Calculated properties

compound	symmetry	case	method	remark	result
Ni₃CoP₈	R-3, rhombohedral	interstitial H atom	r2SCAN	in a cell of 12 atoms	interstitial hydrogen binding energy -0.44 eV; relaxation volume Ω_rel of an interstitial hydrogen atom 2.8 Å3
SnBe₂SiP₄	I-4, tetragonal	interstitial H atom	r2SCAN+rVV10	may include the filling of a band	interstitial hydrogen binding energy -1.74 eV
LiMnPd2	Fm-3m	interstitial H	r2SCAN	-	interstitial hydrogen binding energy -0.13 eV; relaxation volume Ω_rel of an interstitial hydrogen atom 3.4 Å3; change in total magnetization of the cell upon insertion of one H atom 0.23 μ_B; total moment difference M_tot(host) − M_tot(host + one H atom) -0.23 μ_B
LaPt4In	F-43m	interstitial H	r2SCAN	-	interstitial hydrogen binding energy -0.42 eV; relaxation volume Ω_rel of an interstitial hydrogen atom 4.8 Å3; change in total magnetization of the cell upon insertion of one H atom 0.00 μ_B
ReWSi₄	P4/mmm, tetragonal	interstitial H atom	r2SCAN	-	interstitial hydrogen binding energy -1.81 eV; relaxation volume Ω_rel of an interstitial hydrogen atom 5.8 Å3; change in total magnetization of the cell upon insertion of one H atom 0.00 μ_B
Al₃Co₉Ti₄	Pm-3m, cubic	interstitial H atom	r2SCAN	-	interstitial hydrogen binding energy -0.01 eV; relaxation volume Ω_rel of an interstitial hydrogen atom 0.3 Å3; change in total magnetization of the cell upon insertion of one H atom -2.56 μ_B; total moment difference M_tot(host) − M_tot(host + one H atom) 2.56 μ_B
Ta₁₆HfB₄C₁₅	P-3m1, trigonal	interstitial H atom	r2SCAN	-	interstitial hydrogen binding energy -1.80 eV; relaxation volume Ω_rel of an interstitial hydrogen atom 2.7 Å3; change in total magnetization of the cell upon insertion of one H atom 0.00 μ_B
Al₅Lu₅SrSiO₁₈	P2₁, monoclinic	interstitial H atom	r2SCAN	-	interstitial hydrogen binding energy -3.46 eV; relaxation volume Ω_rel of an interstitial hydrogen atom 3.3 Å3; change in total magnetization of the cell upon insertion of one H atom 1 μ_B
RuTa₃	Pm-3n, cubic	interstitial H atom	r2SCAN	-	interstitial hydrogen binding energy 0.07 eV; relaxation volume Ω_rel of an interstitial hydrogen atom 2.5 Å3; change in total magnetization of the cell upon insertion of one H atom 0.00 μ_B
Bi₃Sc₄Sb	Pm-3m, cubic	interstitial H atom	r2SCAN+rVV10	-	interstitial hydrogen binding energy -0.97 eV; relaxation volume Ω_rel of an interstitial hydrogen atom 1.0 Å3; change in total magnetization of the cell upon insertion of one H atom 0.00 μ_B
Mg₅Sc	P3m1, trigonal	interstitial H atom	r2SCAN	in a cell of 24 atoms	interstitial hydrogen binding energy 1.08 eV; relaxation volume Ω_rel of an interstitial hydrogen atom 1.5 Å3
Mg₂₃Nd₆	Fm-3m, cubic	interstitial H atom	r2SCAN	4f moments left out	interstitial hydrogen binding energy 0.82 eV; relaxation volume Ω_rel of an interstitial hydrogen atom 1.1 Å3; change in total magnetization of the cell upon insertion of one H atom 0.79 μ_B